Simulation summary

With HSE06, we obtain for C on O's site next to S on O's site in monoclinic HfO2 [P21/c] (charge +1, spin 1/2, on the O site with 3 Hf at a mean 2.08 Å and the O site with 3 Hf at a mean 2.08 Å, about C1 symmetry, nucleus: Hf with 6 O at 2.04 to 2.29 Å and 1 S at 2.62 Å, 3.44 Å from the atom with the most spin) a ∫(ρ↑ − ρ↓) dV over the atom's Voronoi cell of 0.040 electrons, a s-projected spin magnetization within the atom's PAW sphere of 0.001 electrons, a p-projected spin magnetization within the atom's PAW sphere of 0.003 electrons and an atomic d spin population ρd (PAW sphere) of 0.027 electrons. With DD-r²SCAN, we obtain for Al on Si's site next to interstitial F in alpha-quartz SiO2 [P3221] (net spin 1 μB at charge -1 and 0 μB at charge -2) (remark: it has rearranged away from the named sites; the pair isn't bound at some charges; one vibration describes it poorly; such barriers missed their lab check, and real ones can be far lower) an activation barrier for capture of an electron at charge -1, Marcus model of 1.38 eV and a Marcus activation energy for hole capture by the defect in charge state -2 of 1.37 eV.